First-principles data

tetragonal FeLiP (P4/nmm), Mo_Fe, site fraction 1/8; GGA-PBEsol; DOS within ~0.4 eV of E_F 0.549 states/eV per atom; DOS spin polarization near E_F -13.64 %; total magnetic moment per cell 1.988 Bohr magnetons; largest atomic spin magnetic moment 0.436 Bohr magnetons
cubic PbBaSO6 (F-43m); AM05 (remark: doubtful: the average over energy may be far from the value at the Fermi level itself, and can even change the other way); DOS within ~0.4 eV of E_F 0.797 states/eV per atom